Calculated properties

At the PET-OMat-S (machine-learned potential) level, the (001) surface of GdP in Fm-3m (11.3 Å film) shows a surface energy of 0.66 J/m2.